When Li3P3O3N4 (space group P-6) is calculated with DFT (r2SCAN), the energy above competing phases is 68 meV/atom.
When hexagonal RhSi (space group P6₃/mmc, no. 194) is calculated with DFT (r2SCAN), the net magnetic moment is 0.0 μB/atom.